HSE06 with spin–orbit coupling gives CoAs2 (Pnnm) an intrinsic a-axis thermopower at 300 K of 4 μV K⁻¹, an intrinsic a-axis thermopower at 600 K of 10 μV K⁻¹, an intrinsic a-axis thermopower at 900 K of 13 μV K⁻¹, a Seebeck coefficient along b at zero doping and T = 300 K of 1 μV K⁻¹, a Seebeck coefficient along b at zero doping and T = 600 K of 2 μV K⁻¹ and a Seebeck coefficient along b at zero doping and T = 900 K of -2 μV K⁻¹.
r2SCAN gives Na₅OsO₆ (C2/m) a phonon band centre of 318 cm⁻¹, a Debye temperature θ_D from the average phonon frequency of 610 K, a max. phononic bandgap width of 25 cm⁻¹, a vibrational energy at 0 K of 59.1 meV/atom and a constant-volume specific heat (Cv, 298 K) of 0.601 J/g·K.